formula	space group	theory	result
trigonal Ca3ScAl8	P3m1, No. 156	DFT-r2SCAN	mean Bader basin volume (Ca) 14.2 Å³; mean Bader basin volume (Sc) 14.1 Å³; mean Bader basin volume (Al) 23.4 Å³
monoclinic Rb5GaI6	C2/m, No. 12	r2SCAN+rVV10	mean Bader basin volume (Rb) 30.4 Å³; mean Bader basin volume (Ga) 27.8 Å³; mean Bader basin volume (I) 61.3 Å³
cubic ZrRh3B	Pm-3m, No. 221	DFT-r2SCAN	mean Bader basin volume (Zr) 13.0 Å³; mean Bader basin volume (Rh) 16.8 Å³; mean Bader basin volume (B) 6.0 Å³
TiNi2Pt8	C2/m	DFT-r2SCAN	mean Bader basin volume (Ti) 8.5 Å³; mean Bader basin volume (Ni) 10.2 Å³; mean Bader basin volume (Pt) 16.3 Å³
orthorhombic CaTiO3	Cmcm, No. 63	DFT-r2SCAN	mean Bader basin volume (Ca) 11.5 Å³; mean Bader basin volume (Ti) 6.6 Å³; mean Bader basin volume (O) 12.6 Å³
hexagonal Sc4AuAlC2	P-6m2, No. 187	DFT-r2SCAN	mean Bader basin volume (Sc) 10.7 Å³; mean Bader basin volume (Au) 27.7 Å³; mean Bader basin volume (Al) 31.5 Å³; mean Bader basin volume (C) 17.7 Å³
tetragonal La2Rh3IrSn4	P-4m2, No. 115	DFT-r2SCAN	mean Bader basin volume (La) 22.4 Å³; mean Bader basin volume (Rh) 22.4 Å³; mean Bader basin volume (Ir) 24.4 Å³; mean Bader basin volume (Sn) 20.4 Å³
triclinic Au2F5	P-1, No. 2	DFT-r2SCAN	mean Bader basin volume (Au) 18.1 Å³; mean Bader basin volume (F) 13.9 Å³
tetragonal SrRhC2	P4_1, No. 76	DFT-r2SCAN	mean Bader basin volume (Sr) 17.1 Å³; mean Bader basin volume (Rh) 20.1 Å³; mean Bader basin volume (C) 12.2 Å³
Y2Pd3AgSn4	P-4m2	DFT-r2SCAN	mean Bader basin volume (Y) 17.9 Å³; mean Bader basin volume (Pd) 23.2 Å³; mean Bader basin volume (Ag) 20.7 Å³; mean Bader basin volume (Sn) 23.1 Å³
G-phase Ta6Fe16Si7	-	DFT-r2SCAN	mean Bader basin volume (Ta) 15.1 Å³; mean Bader basin volume (Fe) 11.4 Å³; mean Bader basin volume (Si) 12.8 Å³
Ni3CuAl2	Cmmm	DFT-r2SCAN	mean Bader basin volume (Ni) 14.8 Å³; mean Bader basin volume (Cu) 12.6 Å³; mean Bader basin volume (Al) 5.9 Å³
tetragonal Y2MgPt2	P4/mbm, No. 127	DFT-r2SCAN	mean Bader basin volume (Y) 15.5 Å³; mean Bader basin volume (Mg) 11.2 Å³; mean Bader basin volume (Pt) 34.1 Å³
tetragonal Rh2ZnSn2	P4/mbm, No. 127	DFT-r2SCAN	mean Bader basin volume (Rh) 18.2 Å³; mean Bader basin volume (Zn) 14.6 Å³; mean Bader basin volume (Sn) 18.0 Å³
V5Mo4Co	P4/mmm	DFT-r2SCAN	mean Bader basin volume (V) 10.6 Å³; mean Bader basin volume (Mo) 17.6 Å³; mean Bader basin volume (Co) 15.0 Å³
hexagonal AlTi4N2S	P-6m2, No. 187	DFT-r2SCAN	mean Bader basin volume (Al) 22.0 Å³; mean Bader basin volume (Ti) 9.5 Å³; mean Bader basin volume (N) 11.7 Å³; mean Bader basin volume (S) 17.8 Å³